DFT results

- a regular Si-Si bond with added F near the interface of SiO2 on Si0.75Ge0.25(001) strained to Si, 1.5 Å into the Si0.75Ge0.25 from interface 1: r2SCAN (remark: one site in one model; one charge is only metastable; the passivant doesn't stay bonded at the defect; the defect moves or rebonds away from this site; its depth differs with its charge; the same calculation in HSE06 missed its lab check) (+1/0) charge transition level above the VBM of Si0.75Ge0.25 -0.21 eV